First-principles data

At the PBEsol on r²SCAN geometries level, Ru substituting for Hf in amorphous Hf₄₁Si₁₁N₄₈ (averaged over sites) (remark: not checked against measurements; a learned potential made the glass; some hops don't start from their lowest state; the electronic state varies in some hops; sites were chosen for an easy hop of the host's atom) shows an activation energy of the vacancy hop relative to Hf's own (barrier difference less binding) of -0.47 eV.